{"formula": "gaseous CrOCl2", "case": "name: dichlorooxochromium", "xc": "ωB97X-D3(BJ)", "harmonic wave number ν̃ of vibration 1 of 6 in order of increasing energy [cm⁻¹]": 118, "harmonic wave number ν̃ of vibration 2 of 6 in order of increasing energy [cm⁻¹]": 138, "harmonic wave number ν̃ of vibration 3 of 6 in order of increasing energy [cm⁻¹]": 220, "harmonic wave number ν̃ of vibration 4 of 6 in order of increasing energy [cm⁻¹]": 415, "harmonic wave number ν̃ of vibration 5 of 6 in order of increasing energy [cm⁻¹]": 512, "harmonic wave number ν̃ of vibration 6 of 6 in order of increasing energy [cm⁻¹]": 1150}
{"formula": "4H-SiC(0001) with 1 ML of H atop the surface Si atoms", "case": "gain peak (mostly the Si-H stretch of SiH bonded to three C; the higher in wavenumber of 2 such) in the infrared difference spectrum (after less before, reacting groups only, field normal to the surface, 20 cm-1 line width) of the step Si-H* + HfCl4 → Si-HfCl3* + HCl, 1.0 nm² surface cell", "xc": "r2SCAN+rVV10", "remark": "the product may have lower forms", "wave number (harmonic) [cm⁻¹]": 2239}